Calculated properties

| crystal | symmetry | method | result | experimental value |
|---|---|---|---|---|
| As1 K3 Se11 Ta2 | Cc | r2SCAN0 | calculated minimum direct band gap 2.98 eV | - |
| scheelite hafnium germanate | - | PBE+D3 | B$_0$ 219 GPa | bulk modulus 242 GPa |